Computed values

reduced-density amorphous InGaZnO4 (ρ = 5.53 g cm⁻³), O atom (of those within 4 Å) whose 1s level changes most at an O vacancy (charge +2) / r²SCAN with half a core hole (remark: such values missed their lab check; a learned potential made the glass; some sites include a lasting rearrangement of the glass) / onset of the O K-edge absorption (where the cross-section reaches 0.25 Mb, with 1 eV broadening, calibrated to ZnO's measured peak, mean over 33 sites): 531.74 eV / onset of the O K-edge absorption (where the cross-section reaches 0.25 Mb, with 1 eV broadening, calibrated to ZnO's measured peak, lowest of 33 sites): 530.47 eV / onset of the O K-edge absorption (where the cross-section reaches 0.25 Mb, with 1 eV broadening, calibrated to ZnO's measured peak, highest of 33 sites): 533.23 eV / scatter (1σ) of the onset of the O K-edge absorption (over 33 sites): 0.74 eV / onset of the O K-edge absorption (where the cross-section reaches 0.25 Mb, with 1 eV broadening, calibrated to ZnO's measured peak, mean over the 3 sites where it's bonded to 1 Ga and 3 Zn): 532.40 eV / onset of the O K-edge absorption (where the cross-section reaches 0.25 Mb, with 1 eV broadening, calibrated to ZnO's measured peak, mean over the 5 sites where it's bonded to 2 In and 1 Ga): 531.25 eV
amorphous In-Zn mixed oxide with a molar In-to-Zn ratio of 1:2, O atom (neighbours Zn at 1.98 Å (which has 4 O), Zn at 2.04 Å (4 O), Zn at 2.06 Å (4 O), In at 2.17 Å (6 O)), defect-free, quenched sample 7, 1 eV broadening, energy scale calibrated to ZnO's measured peak / r²SCAN with half a core hole (remark: such values missed their lab check; a learned potential made the glass) / onset of the O K-edge absorption (where the cross-section reaches 0.25 Mb): 531.68 eV / centroid of the O K-edge absorption (over 528 to 548 eV): 538.50 eV / peak energy of the O K-edge absorption (1st of 2 peaks): 537.5 eV / peak energy of the O K-edge absorption (2nd of 2 peaks): 543.9 eV
amorphous In-Ga-Zn oxide (In:Ga:Zn = 5:1:3), mean spectrum of 48 random O atoms, defect-free, 1 eV broadening, energy scale calibrated to ZnO's measured peak / r²SCAN with half a core hole (remark: such values missed their lab check; a learned potential made the glass) / onset of the O K-edge absorption (where the cross-section reaches 0.25 Mb): 531.56 eV / centroid of the O K-edge absorption (over 528 to 548 eV): 538.63 eV / peak energy of the O K-edge absorption (1st of 2 peaks): 534.1 eV / peak energy of the O K-edge absorption (2nd of 2 peaks): 537.4 eV
amorphous oxide with a metal composition of In:Ga:Zn = 1:2:1, O atom (neighbours Ga at 1.85 Å (which has 4 O), Ga at 1.86 Å (4 O), Zn at 2.00 Å (4 O); 3.36 Å from the defect) at an O vacancy (charge +2; the missing O was bonded to 2 Ga and 1 Zn; nearest metals Zn at 2.1 Å, Ga at 2.3 Å, Ga at 2.9 Å, Ga at 3.0 Å and Zn at 3.7 Å), 1 eV broadening, energy scale calibrated to ZnO's measured peak / LAK with a full core hole on r²SCAN geometries (remark: such values missed their lab check; a learned potential made the glass) / onset of the O K-edge absorption (where the cross-section reaches 0.25 Mb): 532.34 eV / centroid of the O K-edge absorption (over 528 to 548 eV): 538.66 eV / peak energy of the O K-edge absorption (1st of 3 peaks): 534.8 eV / peak energy of the O K-edge absorption (2nd of 3 peaks): 537.9 eV / peak energy of the O K-edge absorption (3rd of 3 peaks): 544.0 eV
amorphous Ga-Zn oxide (Ga:Zn = 1:5), O atom (of a hydroxyl; neighbours Zn at 1.95 Å (which has 4 O), Zn at 2.00 Å (4 O); H at 0.983 Å; 0.98 Å from the defect) at interstitial H (charge +1; as a hydroxyl; nearest metals Zn at 2.4 Å, Zn at 2.6 Å, Zn at 3.1 Å, Ga at 3.1 Å and Zn at 3.1 Å), 1 eV broadening, energy scale calibrated to ZnO's measured peak / LAK with a full core hole on r²SCAN geometries (remark: such values missed their lab check; a learned potential made the glass) / onset of the O K-edge absorption (where the cross-section reaches 0.25 Mb): 533.27 eV / centroid of the O K-edge absorption (over 528 to 548 eV): 539.21 eV / peak energy of the O K-edge absorption (1st of 2 peaks): 535.6 eV / peak energy of the O K-edge absorption (2nd of 2 peaks): 538.3 eV
amorphous In-Ga mixed oxide with a molar In-to-Ga ratio of 1:1, mean spectrum of 8 random O atoms, defect-free, quenched sample 6, 1 eV broadening, energy scale calibrated to ZnO's measured peak / r²SCAN with a full core hole (remark: such values missed their lab check; a learned potential made the glass) / onset of the O K-edge absorption (where the cross-section reaches 0.25 Mb): 531.98 eV / centroid of the O K-edge absorption (over 528 to 548 eV): 538.42 eV / peak energy of the O K-edge absorption (1st of 2 peaks): 534.1 eV / peak energy of the O K-edge absorption (2nd of 2 peaks): 536.6 eV
amorphous In-Ga mixed oxide with a molar In-to-Ga ratio of 3:1, O atom (neighbours In at 2.11 Å (which has 6 O), In at 2.14 Å (5 O), In at 2.15 Å (6 O), In at 2.58 Å (7 O)), defect-free, quenched sample 7, 1 eV broadening, energy scale calibrated to ZnO's measured peak / r²SCAN with a full core hole (remark: such values missed their lab check; a learned potential made the glass) / onset of the O K-edge absorption (where the cross-section reaches 0.25 Mb): 531.37 eV / centroid of the O K-edge absorption (over 528 to 548 eV): 538.26 eV / peak energy of the O K-edge absorption (1st of 3 peaks): 532.7 eV / peak energy of the O K-edge absorption (2nd of 3 peaks): 537.5 eV / peak energy of the O K-edge absorption (3rd of 3 peaks): 544.2 eV
amorphous In-Zn mixed oxide with a molar In-to-Zn ratio of 5:1, O atom (of a hydroxyl; neighbours In at 2.14 Å (which has 5 O), In at 2.22 Å (6 O), In at 2.33 Å (5 O); H at 1.001 Å; 1.0 Å from the defect) at interstitial H (charge +1; as a hydroxyl; nearest metals In at 2.5 Å, In at 2.6 Å, In at 2.7 Å, In at 2.9 Å and In at 3.0 Å), 1 eV broadening, energy scale calibrated to ZnO's measured peak / r²SCAN with half a core hole (remark: such values missed their lab check; a learned potential made the glass) / onset of the O K-edge absorption (where the cross-section reaches 0.25 Mb): 533.42 eV / centroid of the O K-edge absorption (over 528 to 548 eV): 539.96 eV / peak energy of the O K-edge absorption (1st of 2 peaks): 535.0 eV / peak energy of the O K-edge absorption (2nd of 2 peaks): 540.6 eV
amorphous oxide with a metal composition of In:Ga:Zn = 4:2:3, O atom (of those within 4 Å) whose 1s level changes most at an O vacancy (charge 0) / LAK with a full core hole on r²SCAN geometries (remark: such values missed their lab check; a learned potential made the glass; some sites may ionize in a larger cell; some sites include a lasting rearrangement of the glass) / onset of the O K-edge absorption (where the cross-section reaches 0.25 Mb, with 1 eV broadening, calibrated to ZnO's measured peak, mean over 23 sites): 531.41 eV / onset of the O K-edge absorption (where the cross-section reaches 0.25 Mb, with 1 eV broadening, calibrated to ZnO's measured peak, lowest of 23 sites): 530.66 eV / onset of the O K-edge absorption (where the cross-section reaches 0.25 Mb, with 1 eV broadening, calibrated to ZnO's measured peak, highest of 23 sites): 532.40 eV / scatter (1σ) of the onset of the O K-edge absorption (over 23 sites): 0.46 eV / onset of the O K-edge absorption (where the cross-section reaches 0.25 Mb, with 1 eV broadening, calibrated to ZnO's measured peak, mean over the 3 sites where it's bonded to 2 In, 1 Ga and 1 Zn): 531.75 eV / onset of the O K-edge absorption (where the cross-section reaches 0.25 Mb, with 1 eV broadening, calibrated to ZnO's measured peak, mean over the 4 sites where it's bonded to 3 In and 1 Zn): 531.22 eV
amorphous In-Ga mixed oxide with a molar In-to-Ga ratio of 2:1, O atom (neighbours Ga at 1.93 Å (which has 4 O), In at 2.11 Å (5 O), In at 2.28 Å (6 O), In at 2.44 Å (6 O)), defect-free, quenched sample 6, 1 eV broadening, energy scale calibrated to ZnO's measured peak / r²SCAN with half a core hole (remark: such values missed their lab check; a learned potential made the glass) / onset of the O K-edge absorption (where the cross-section reaches 0.25 Mb): 531.96 eV / centroid of the O K-edge absorption (over 528 to 548 eV): 538.51 eV / peak energy of the O K-edge absorption (1st of 2 peaks): 533.9 eV / peak energy of the O K-edge absorption (2nd of 2 peaks): 539.1 eV
amorphous In-Zn oxide (In:Zn = 1:5), O atom (of a hydroxyl; neighbours Zn at 2.03 Å (which has 4 O), In at 2.24 Å (6 O), In at 2.26 Å (5 O); H at 1.011 Å; 1.01 Å from the defect) at interstitial H (charge +1; as a hydroxyl; nearest metals Zn at 2.3 Å, Zn at 2.4 Å, In at 2.5 Å, In at 2.7 Å and Zn at 2.9 Å), 1 eV broadening, energy scale calibrated to ZnO's measured peak / r²SCAN with half a core hole (remark: such values missed their lab check; a learned potential made the glass) / onset of the O K-edge absorption (where the cross-section reaches 0.25 Mb): 532.80 eV / centroid of the O K-edge absorption (over 528 to 548 eV): 540.08 eV / peak energy of the O K-edge absorption (1st of 2 peaks): 534.5 eV / peak energy of the O K-edge absorption (2nd of 2 peaks): 540.2 eV
amorphous oxide with a metal composition of In:Ga:Zn = 1:1:2, O atom (neighbours Ga at 1.83 Å (which has 4 O), Zn at 1.89 Å (3 O), In at 2.11 Å (5 O); 3.67 Å from the defect) at an O vacancy (charge +2; the missing O was bonded to 1 In and 2 Zn; nearest metals Zn at 2.0 Å, Zn at 2.4 Å, In at 2.7 Å, Ga at 3.1 Å and Ga at 3.5 Å), 1 eV broadening, energy scale calibrated to ZnO's measured peak / r²SCAN with half a core hole (remark: such values missed their lab check; a learned potential made the glass) / onset of the O K-edge absorption (where the cross-section reaches 0.25 Mb): 531.87 eV / centroid of the O K-edge absorption (over 528 to 548 eV): 539.06 eV / peak energy of the O K-edge absorption (1st of 5 peaks): 534.9 eV / peak energy of the O K-edge absorption (2nd of 5 peaks): 537.4 eV / peak energy of the O K-edge absorption (3rd of 5 peaks): 539.9 eV / peak energy of the O K-edge absorption (4th of 5 peaks): 542.4 eV
amorphous oxide with a metal composition of In:Ga:Zn = 10:1:1, mean spectrum of 8 random O atoms, defect-free, quenched sample 5, 1 eV broadening, energy scale calibrated to ZnO's measured peak / LAK with a full core hole on r²SCAN geometries (remark: such values missed their lab check; a learned potential made the glass) / onset of the O K-edge absorption (where the cross-section reaches 0.25 Mb): 531.53 eV / centroid of the O K-edge absorption (over 528 to 548 eV): 538.26 eV / peak energy of the O K-edge absorption (1st of 2 peaks): 533.5 eV / peak energy of the O K-edge absorption (2nd of 2 peaks): 537.2 eV
amorphous Ga-Zn oxide (Ga:Zn = 1:1), O atom (of a hydroxyl; neighbours Zn at 1.95 Å (which has 4 O), Zn at 1.95 Å (4 O), Zn at 2.35 Å (4 O); H at 0.970 Å; 0.97 Å from the defect) at interstitial H (charge +1; as a hydroxyl; nearest metals Zn at 2.3 Å, Zn at 2.4 Å, Zn at 2.5 Å, Zn at 2.8 Å and Zn at 3.2 Å), 1 eV broadening, energy scale calibrated to ZnO's measured peak / LAK with a full core hole on r²SCAN geometries (remark: such values missed their lab check; a learned potential made the glass) / onset of the O K-edge absorption (where the cross-section reaches 0.25 Mb): 533.59 eV / centroid of the O K-edge absorption (over 528 to 548 eV): 539.20 eV / peak energy of the O K-edge absorption (1st of 2 peaks): 536.7 eV / peak energy of the O K-edge absorption (2nd of 2 peaks): 547.2 eV
amorphous In-Ga mixed oxide with a molar In-to-Ga ratio of 1:5, O atom (neighbours Ga at 1.88 Å (which has 4 O), Ga at 1.88 Å (4 O), Ga at 1.94 Å (4 O); 2.22 Å from the defect) at an O vacancy (charge +2; the missing O was bonded to 2 In and 2 Ga; nearest metals Ga at 1.7 Å, Ga at 2.2 Å, In at 2.5 Å, In at 2.9 Å and Ga at 3.1 Å), 1 eV broadening, energy scale calibrated to ZnO's measured peak / LAK with a full core hole on r²SCAN geometries (remark: such values missed their lab check; a learned potential made the glass; includes a lasting rearrangement of the glass) / onset of the O K-edge absorption (where the cross-section reaches 0.25 Mb): 533.11 eV / centroid of the O K-edge absorption (over 528 to 548 eV): 538.60 eV / peak energy of the O K-edge absorption (1st of 3 peaks): 534.9 eV / peak energy of the O K-edge absorption (2nd of 3 peaks): 539.2 eV / peak energy of the O K-edge absorption (3rd of 3 peaks): 545.6 eV
amorphous oxide with a metal composition of In:Ga:Zn = 4:1:1, O atom (neighbours Zn at 1.97 Å (which has 5 O), In at 2.05 Å (5 O), In at 2.13 Å (6 O)), defect-free, quenched sample 7, 1 eV broadening, energy scale calibrated to ZnO's measured peak / LAK with a full core hole on r²SCAN geometries (remark: such values missed their lab check; a learned potential made the glass) / onset of the O K-edge absorption (where the cross-section reaches 0.25 Mb): 531.09 eV / centroid of the O K-edge absorption (over 528 to 548 eV): 538.34 eV / peak energy of the O K-edge absorption (1st of 3 peaks): 533.8 eV / peak energy of the O K-edge absorption (2nd of 3 peaks): 537.8 eV / peak energy of the O K-edge absorption (3rd of 3 peaks): 546.6 eV
amorphous In-Zn mixed oxide with a molar In-to-Zn ratio of 1:3, O atom (neighbours Zn at 1.95 Å (which has 4 O), Zn at 1.97 Å (4 O), Zn at 2.01 Å (4 O), In at 2.28 Å (5 O)), defect-free, quenched sample 5, 1 eV broadening, energy scale calibrated to ZnO's measured peak / LAK with a full core hole on r²SCAN geometries (remark: such values missed their lab check; a learned potential made the glass) / onset of the O K-edge absorption (where the cross-section reaches 0.25 Mb): 531.78 eV / centroid of the O K-edge absorption (over 528 to 548 eV): 538.31 eV / peak energy of the O K-edge absorption (1st of 3 peaks): 533.9 eV / peak energy of the O K-edge absorption (2nd of 3 peaks): 536.4 eV / peak energy of the O K-edge absorption (3rd of 3 peaks): 540.0 eV
amorphous In-Ga-Zn oxide (In:Ga:Zn = 2:1:3), O atom (neighbours Ga at 1.84 Å (which has 4 O), In at 2.08 Å (6 O), In at 2.17 Å (6 O)), defect-free, quenched sample 6, 1 eV broadening, energy scale calibrated to ZnO's measured peak / LAK with a full core hole on r²SCAN geometries (remark: such values missed their lab check; a learned potential made the glass) / onset of the O K-edge absorption (where the cross-section reaches 0.25 Mb): 532.02 eV / centroid of the O K-edge absorption (over 528 to 548 eV): 538.58 eV / peak energy of the O K-edge absorption (1st of 3 peaks): 534.1 eV / peak energy of the O K-edge absorption (2nd of 3 peaks): 538.0 eV / peak energy of the O K-edge absorption (3rd of 3 peaks): 543.0 eV
amorphous Ga-Zn mixed oxide with a molar Ga-to-Zn ratio of 2:1, O atom (neighbours Ga at 1.84 Å (which has 5 O), Ga at 1.88 Å (4 O), Zn at 1.96 Å (4 O)), defect-free, quenched sample 7, 1 eV broadening, energy scale calibrated to ZnO's measured peak / r²SCAN with a full core hole (remark: such values missed their lab check; a learned potential made the glass) / onset of the O K-edge absorption (where the cross-section reaches 0.25 Mb): 532.71 eV / centroid of the O K-edge absorption (over 528 to 548 eV): 538.79 eV / peak energy of the O K-edge absorption (1st of 4 peaks): 534.7 eV / peak energy of the O K-edge absorption (2nd of 4 peaks): 538.2 eV / peak energy of the O K-edge absorption (3rd of 4 peaks): 540.9 eV / peak energy of the O K-edge absorption (4th of 4 peaks): 546.4 eV
amorphous oxide with a metal composition of In:Ga:Zn = 1:3:6, O atom (neighbours Ga at 1.88 Å (which has 4 O), Zn at 2.06 Å (4 O), Zn at 2.09 Å (4 O), In at 2.17 Å (5 O); 2.38 Å from the defect) at an O vacancy (charge +2; the missing O was bonded to 1 Ga and 3 Zn; nearest metals Zn at 2.2 Å, Ga at 2.3 Å, Zn at 2.5 Å, Zn at 2.6 Å and Ga at 3.1 Å), 1 eV broadening, energy scale calibrated to ZnO's measured peak / LAK with a full core hole on r²SCAN geometries (remark: such values missed their lab check; a learned potential made the glass; includes a lasting rearrangement of the glass) / onset of the O K-edge absorption (where the cross-section reaches 0.25 Mb): 532.25 eV / centroid of the O K-edge absorption (over 528 to 548 eV): 538.53 eV / peak energy of the O K-edge absorption (1st of 4 peaks): 533.7 eV / peak energy of the O K-edge absorption (2nd of 4 peaks): 537.4 eV / peak energy of the O K-edge absorption (3rd of 4 peaks): 541.4 eV / peak energy of the O K-edge absorption (4th of 4 peaks): 546.0 eV
amorphous In-Ga-Zn oxide (In:Ga:Zn = 3:2:1), O atom (neighbours In at 2.06 Å (which has 5 O), In at 2.07 Å (5 O), In at 2.08 Å (6 O); 2.41 Å from the defect) at an O vacancy (charge +2; the missing O was bonded to 4 In; nearest metals In at 2.4 Å, In at 2.4 Å, In at 2.6 Å, In at 2.7 Å and Ga at 3.3 Å), 1 eV broadening, energy scale calibrated to ZnO's measured peak / r²SCAN with half a core hole (remark: such values missed their lab check; a learned potential made the glass; includes a lasting rearrangement of the glass) / onset of the O K-edge absorption (where the cross-section reaches 0.25 Mb): 531.33 eV / centroid of the O K-edge absorption (over 528 to 548 eV): 538.31 eV / peak energy of the O K-edge absorption (1st of 3 peaks): 533.4 eV / peak energy of the O K-edge absorption (2nd of 3 peaks): 537.0 eV / peak energy of the O K-edge absorption (3rd of 3 peaks): 538.8 eV
amorphous In-Ga mixed oxide with a molar In-to-Ga ratio of 1:2, O atom (neighbours Ga at 1.80 Å (which has 4 O), Ga at 1.88 Å (4 O), In at 2.13 Å (5 O); 1.42 Å from the defect) at an O vacancy (charge +2; the missing O was bonded to 1 In and 2 Ga; nearest metals Ga at 1.7 Å, Ga at 1.9 Å, In at 2.2 Å, In at 3.2 Å and Ga at 3.5 Å), 1 eV broadening, energy scale calibrated to ZnO's measured peak / LAK with a full core hole on r²SCAN geometries (remark: such values missed their lab check; a learned potential made the glass) / onset of the O K-edge absorption (where the cross-section reaches 0.25 Mb): 532.32 eV / centroid of the O K-edge absorption (over 528 to 548 eV): 538.78 eV / peak energy of the O K-edge absorption (1st of 3 peaks): 534.3 eV / peak energy of the O K-edge absorption (2nd of 3 peaks): 536.6 eV / peak energy of the O K-edge absorption (3rd of 3 peaks): 539.3 eV
amorphous In-Zn mixed oxide with a molar In-to-Zn ratio of 2:1, O atom (of those within 4 Å) whose 1s level changes most at an O vacancy (charge 0) / LAK with a full core hole on r²SCAN geometries (remark: such values missed their lab check; a learned potential made the glass; some sites may ionize in a larger cell; some sites aren't minima in HSE06; some sites include a lasting rearrangement of the glass) / onset of the O K-edge absorption (where the cross-section reaches 0.25 Mb, with 1 eV broadening, calibrated to ZnO's measured peak, mean over 23 sites): 531.06 eV / onset of the O K-edge absorption (where the cross-section reaches 0.25 Mb, with 1 eV broadening, calibrated to ZnO's measured peak, lowest of 23 sites): 529.92 eV / onset of the O K-edge absorption (where the cross-section reaches 0.25 Mb, with 1 eV broadening, calibrated to ZnO's measured peak, highest of 23 sites): 532.21 eV / scatter (1σ) of the onset of the O K-edge absorption (over 23 sites): 0.48 eV / onset of the O K-edge absorption (where the cross-section reaches 0.25 Mb, with 1 eV broadening, calibrated to ZnO's measured peak, mean over the 7 sites where it's bonded to 3 In): 530.68 eV / onset of the O K-edge absorption (where the cross-section reaches 0.25 Mb, with 1 eV broadening, calibrated to ZnO's measured peak, mean over the 6 sites where it's bonded to 3 In and 1 Zn): 531.53 eV
amorphous Ga-Zn oxide (Ga:Zn = 5:1), mean spectrum of 64 random O atoms, defect-free, 1 eV broadening, energy scale calibrated to ZnO's measured peak / LAK with a full core hole on r²SCAN geometries (remark: such values missed their lab check; a learned potential made the glass) / onset of the O K-edge absorption (where the cross-section reaches 0.25 Mb): 532.64 eV / centroid of the O K-edge absorption (over 528 to 548 eV): 538.81 eV / peak energy of the O K-edge absorption (the only peak): 534.8 eV
amorphous In-Ga-Zn oxide (In:Ga:Zn = 2:1:1), O atom (neighbours Ga at 1.84 Å (which has 5 O), Zn at 1.87 Å (4 O), Zn at 1.89 Å (4 O)), defect-free, quenched sample 6, 1 eV broadening, energy scale calibrated to ZnO's measured peak / LAK with a full core hole on r²SCAN geometries (remark: such values missed their lab check; a learned potential made the glass) / onset of the O K-edge absorption (where the cross-section reaches 0.25 Mb): 532.71 eV / centroid of the O K-edge absorption (over 528 to 548 eV): 538.90 eV / peak energy of the O K-edge absorption (1st of 3 peaks): 534.8 eV / peak energy of the O K-edge absorption (2nd of 3 peaks): 537.4 eV / peak energy of the O K-edge absorption (3rd of 3 peaks): 542.1 eV
amorphous oxide with a metal composition of In:Ga:Zn = 1:4:1, O atom (neighbours Ga at 1.93 Å (which has 4 O), Zn at 1.97 Å (4 O), In at 2.24 Å (5 O), In at 2.25 Å (4 O); 2.79 Å from the defect) at an O vacancy (charge 0; the missing O was bonded to 1 In and 2 Ga; nearest metals In at 1.1 Å, Ga at 1.5 Å, Ga at 3.2 Å, Ga at 3.3 Å and Ga at 3.4 Å), 1 eV broadening, energy scale calibrated to ZnO's measured peak / r²SCAN with a full core hole (remark: such values missed their lab check; a learned potential made the glass; includes a lasting rearrangement of the glass) / onset of the O K-edge absorption (where the cross-section reaches 0.25 Mb): 531.88 eV / centroid of the O K-edge absorption (over 528 to 548 eV): 538.55 eV / peak energy of the O K-edge absorption (1st of 4 peaks): 533.1 eV / peak energy of the O K-edge absorption (2nd of 4 peaks): 534.6 eV / peak energy of the O K-edge absorption (3rd of 4 peaks): 538.1 eV / peak energy of the O K-edge absorption (4th of 4 peaks): 541.5 eV
amorphous In-Ga-Zn oxide (In:Ga:Zn = 3:1:1), hydroxyl's O at interstitial H (charge +1) / r²SCAN with half a core hole (remark: such values missed their lab check; a learned potential made the glass; some sites aren't minima in HSE06; some sites include a lasting rearrangement of the glass) / onset of the O K-edge absorption (where the cross-section reaches 0.25 Mb, with 1 eV broadening, calibrated to ZnO's measured peak, mean over 32 sites): 533.34 eV / onset of the O K-edge absorption (where the cross-section reaches 0.25 Mb, with 1 eV broadening, calibrated to ZnO's measured peak, lowest of 32 sites): 532.51 eV / onset of the O K-edge absorption (where the cross-section reaches 0.25 Mb, with 1 eV broadening, calibrated to ZnO's measured peak, highest of 32 sites): 534.13 eV / scatter (1σ) of the onset of the O K-edge absorption (over 32 sites): 0.44 eV / onset of the O K-edge absorption (where the cross-section reaches 0.25 Mb, with 1 eV broadening, calibrated to ZnO's measured peak, mean over the 5 sites where it's bonded to 2 In and 1 Zn): 533.32 eV / onset of the O K-edge absorption (where the cross-section reaches 0.25 Mb, with 1 eV broadening, calibrated to ZnO's measured peak, mean over the 13 sites where it's bonded to 3 In): 533.24 eV
amorphous In-Ga-Zn oxide (In:Ga:Zn = 3:1:2), O atom (neighbours Zn at 1.92 Å (which has 4 O), In at 2.03 Å (5 O), In at 2.11 Å (6 O)), defect-free, quenched sample 6, 1 eV broadening, energy scale calibrated to ZnO's measured peak / r²SCAN with a full core hole (remark: such values missed their lab check; a learned potential made the glass) / onset of the O K-edge absorption (where the cross-section reaches 0.25 Mb): 531.46 eV / centroid of the O K-edge absorption (over 528 to 548 eV): 538.17 eV / peak energy of the O K-edge absorption (1st of 3 peaks): 533.6 eV / peak energy of the O K-edge absorption (2nd of 3 peaks): 536.2 eV / peak energy of the O K-edge absorption (3rd of 3 peaks): 546.5 eV